Computed values

C22H38F6MnN8O4P (P-1) by HSE06 -> theoretical bandgap 3.08 eV
C17H15BrO3 (P-1) by HSE06 -> theoretical bandgap 2.55 eV
Mg6NiCoO8 (P4/mmm) by HSE06 -> theoretical bandgap 4.45 eV
K8Cr4UO18(NO3)2 (P-1) by HSE06 -> theoretical bandgap 4.24 eV
BiKrF7 (P21/c) by HSE06 -> theoretical bandgap 4.74 eV
AgMgPO4 (P-1) by HSE06 -> theoretical bandgap 3.59 eV
Sb2Te3 (P-3m1) by HSE06 -> theoretical bandgap 0.56 eV [expt.: Sb2Te3 (R-3m): band gap = 0.3 eV (300 K)]
EuCrO3 (Pnma) by HSE06 -> theoretical bandgap 1.76 eV
SmYO2S (P3m1) by HSE06 (remark: 4f levels left out) -> theoretical bandgap 4.06 eV
AgIn2Po3I (Cm) by HSE06 -> theoretical bandgap 0.58 eV
Na3TeCl7 (Cm) by HSE06 -> theoretical bandgap 3.68 eV
Na4Np3TaN8 (R-3m) by HSE06 -> theoretical bandgap 1.73 eV
V2W5Cr (Pbam) by r2SCAN -> theoretical bandgap 0.00 eV
Y2Fe2CP2 (C2/m) by HSE06 -> theoretical bandgap 0.00 eV
Ba8PdAs2 (C2/m) by r2SCAN -> theoretical bandgap 0.00 eV
K3UBr6 (P21/c) by HSE06 -> theoretical bandgap 3.10 eV
Ba2Zn2Sb2O (P63/mmc) by HSE06 -> theoretical bandgap 1.05 eV
YZr2 (Cmcm) by r2SCAN -> theoretical bandgap 0.00 eV
Bi4SnTe7 (P-3m1) by GW (G0W0 from r2SCAN) -> theoretical bandgap 0.85 eV
Co2PdSe6 (C2/m) by HSE06 -> theoretical bandgap 0.00 eV
GaAm3O6 (Cmc21) by HSE06 -> theoretical bandgap 2.67 eV
K3ZnBr5 (I4/mcm) by HSE06 -> theoretical bandgap 4.71 eV
LaAgTiO4 (P4/nmm) by GW (G0W0 from r2SCAN) -> theoretical bandgap 3.10 eV
ZrBr2Cl2 (P2/c) by HSE06 -> theoretical bandgap 4.06 eV
AgCu3Cl4 (I-42m) by HSE06 -> theoretical bandgap 2.20 eV
La2AgGaS5 (Cmc21) by r2SCAN -> theoretical bandgap 1.51 eV
Sr2HoCu2GaO7 (Ima2) by HSE06 (remark: 4f levels left out) -> theoretical bandgap 2.80 eV
Sb2AsP (R3m) by HSE06 -> theoretical bandgap 0.00 eV
Ca4Al2Si2O11 (C2) by HSE06 -> theoretical bandgap 6.57 eV
ThOs2Si2 (I4/mmm) by r2SCAN -> theoretical bandgap 0.00 eV
Cs2RbBiF6 (Fm-3m) by r2SCAN -> theoretical bandgap 5.25 eV
Cs2Bi3 (Fmmm) by HSE06 -> theoretical bandgap 0.00 eV